DFT results

At the TASK level, TaPd2 in Immm (remark: not checked against measurements) shows a ballistic conductance per unit area across the (001) plane of 0.501 ×10¹⁵ S/m², a ballistic conductance per unit area across the (100) plane of 0.897 ×10¹⁵ S/m², a ballistic conductance per unit area across the (010) plane of 0.882 ×10¹⁵ S/m², a ballistic conductance per unit area across the (110) plane of 0.883 ×10¹⁵ S/m², a ballistic conductance per unit area across the (101) plane of 0.885 ×10¹⁵ S/m² and a ballistic conductance per unit area across the (011) plane of 0.832 ×10¹⁵ S/m².
At the DFT (r2SCAN) level, the As<sub>Si</sub>–H<sub>i</sub> pair in 4H-silicon carbide (4H polytype, charge 0, Cs symmetry, local vibrational mode: the highest of 3) shows a kinetic energy distribution (KED) fraction for the H atom in the defect of 0.95 and an angle between the c axis and the displacement of the defect H atom of 52 °.